Calculated properties

According to r²SCAN+rVV10, B₂Cr₃V in Fmm2, no. 42 has a N(E) within ~0.2 eV of EF of 0.743 states/eV per atom. At the DFT (PBEsol) level, AlCuNiZr in F-43m, no. 216 shows a N(E) within ~0.2 eV of EF of 0.441 states/eV per atom, an average Fermi velocity of 3.764 10⁵ m/s, a Hill shear modulus of 51.85 GPa, a Young's modulus (Voigt–Reuss–Hill average) of 139.8 GPa, a C11 of 205.9 GPa and a C12 of 127.8 GPa. At the HSE06 hybrid DFT level, AgSn₂ in Fm-3m, no. 225 (-1.6% isotropic strain within the (111) plane) shows a N(E) within ~0.2 eV of EF of 0.399 states/eV per atom and an average in-plane normal stress (+ tensile, − compressive) of 1.646 GPa. At the mBEEF level, Ge₃PbSi in Imm2, no. 44 (+1.5% [010] uniaxial strain) shows a N(E) within ~0.2 eV of EF of 0.062 states/eV per atom. At the r2SCAN meta-GGA level, NRuW in P2/m, no. 10 shows a N(E) within ~0.2 eV of EF of 0.492 states/eV per atom, a Drude plasma energy ħω_p averaged over directions of 4.457 eV and a direction-averaged resistivity scaling figure of merit (ρ0λ) of 11.27 10⁻¹⁶ Ω m². At the DFT-LDA level, B2 CoGa in Pm-3m (-1% uniaxial strain along [001]) (remark: doubtful: the average over energy may be far from the value at the Fermi level itself, and can even change the other way) shows a N(E) within ~0.2 eV of EF of 0.684 states/eV per atom and an average Fermi velocity of 2.765 10⁵ m/s. According to HSE12, Cu₂NiRh in Fm-3m, no. 225 has a N(E) within ~0.2 eV of EF of 0.365 states/eV per atom, a spin polarization near EF of -47.60 % and a maximum atom-resolved spin moment of 1.527 μ_B. According to HISS, AuMgY₂ in P4/mmm, no. 123 has a N(E) within ~0.2 eV of EF of 0.531 states/eV per atom and an average Fermi velocity of 5.437 10⁵ m/s. At the AM05 level, InTa₃ in P6₃/mmc, no. 194 shows a N(E) within ~0.2 eV of EF of 1.342 states/eV per atom. According to MS-PBEl, AlCTa₂ MAX phase in P6₃/mmc, no. 194 (-2% isotropic strain within the (11-20) plane) has a N(E) within ~0.2 eV of EF of 0.316 states/eV per atom, an energy difference ΔE with respect to the unstrained lattice of 14.10 meV/atom and an average in-plane normal stress (+ tensile, − compressive) of -7.775 GPa. At the HSE06 hybrid DFT level, TaNbCN in Imm2 (on the lattice of TaMoCN) shows a N(E) within ~0.2 eV of EF of 0.482 states/eV per atom and an average Fermi velocity of 3.656 10⁵ m/s. At the r2SCAN meta-GGA level, anti-ThCr2Si2-type BiGd₂O₂ (+2% isotropic strain within the (001) plane) shows a N(E) within ~0.2 eV of EF of 0.133 states/eV per atom, a spin polarization near EF of -2.94 %, a maximum atom-resolved spin moment of 6.920 μ_B, an energy difference ΔE with respect to the unstrained lattice of 8.933 meV/atom and an average in-plane normal stress (+ tensile, − compressive) of 3.325 GPa.